Calculated properties

MACE-MPA-0 (machine-learned potential) predicts that GeHf₂SnO₈ (P-4m2, No. 115) (remark: doubtful: the cell and its end members may not have kept one structure) has an energy of mixing ΔE_mix (reference states: GeHf₃O₈ and GeSn₃O₈, both in space group P-4m2) of -37.67 meV/atom.
LDA predicts that the (010) facet of CoCuSi₂ (Pmn2₁, No. 31) (slab thickness = 10.4 Å) has an E_vac − EF of 4.94 eV.